Calculations on the cyclo[CH2CH2CHCHCH] ring adsorbed on Si-terminated PtSi(011) (b < a < c setting) with r2SCAN+rVV10//rev-vdW-DF2 (remark: the same calculation in rev-vdW-DF2 missed its lab check) yield a ΔE_form (ref. CH4(g) and H2(g)) of 3.85 eV.
Calculations on SiN(CH3)2 surface species on a Mo3Si(110) slab with silicon termination with r2SCAN+rVV10//rev-vdW-DF2 (remark: the same calculation in rev-vdW-DF2 missed its lab check) yield a formation energy ΔE_f with respect to gaseous CH4, NH3, SiH4 and H2 of 0.77 eV.
With RPBE//rev-vdW-DF2, we obtain for adsorbed H atom on NH-precovered Rh(111), NH precoverage 4.0 × 10¹⁴ cm⁻² (surface cell area 1.01 nm²) (remark: the same calculation in rev-vdW-DF2 missed its lab check on clean surfaces) a ΔE_f (vs. H2(g)) of -0.31 eV and an adsorption energy difference from the bare surface (positive if weaker) of 0.06 eV.
Calculations on Zr(cyclo[CCHCHCHCH])Cp adsorbed on Si-terminated ZrSi2(021) (axes c < a < b) with rev-vdW-DF2 (remark: this method missed its lab check) yield an E_f [reference phases: Zr(s), CH4(g), H2(g)] of 7.35 eV.
Calculations on an interstitial N2 molecule in amorphous In-Ga-Zn oxide (In:Ga:Zn = 2:1:2) (at a site beside a void where it rests at charge 0 as an N2 molecule, with N bonded to no metal, and N bonded to Zn at 2.34 Å, Fermi level at the conduction band minimum, against N2 gas) with r2SCAN meta-GGA (remark: a learned potential made the glass; not checked against measurements; without dispersion; one site in one model) yield a formation energy in charge state 0 of 1.31 eV.
Calculations on an isolated Cu adatom on an (111)-oriented fcc Cu surface (larger supercell (150 sites), unreconstructed surface) with r2SCAN meta-GGA (remark: not checked against measurements) yield an E_form vs. bulk of 0.89 eV.
With optB88-vdW//rev-vdW-DF2, we obtain for CNH* on the Si-terminated hexagonal MoSi2(10-11) surface (remark: the same calculation in rev-vdW-DF2 missed its lab check) a reaction energy to form it from the gases CH4, NH3 and H2 of 1.47 eV.
With RPBE//rev-vdW-DF2, we obtain for adsorbed atomic C on Si-terminated IrSi(011) (cell with b < a < c) (remark: the same calculation in rev-vdW-DF2 missed its lab check) a ΔE_form (ref. CH4(g) and H2(g)) of 3.12 eV.